Simulation summary

Task: estimate the PBEsol ΔSCF on r²SCAN+rVV10 geometries result for a Cl atom (bonded to Al, and to Hf of the surface; accepting an H bond from O) of intact adsorbed AlMeCl2 on hydroxylated (-111) face of monoclinic-phase HfO2 bearing 2.3 terminal and 2.3 bridging OH groups per square nanometer (θ = 0.76 nm⁻²) (remark: its lab check passed, but had no case like this; a bond of the surface opens).
Answer: BE(Cl 2p3/2) relative to E_vac of the surface prior to adsorption (single-line experimental calibration) 204.17 eV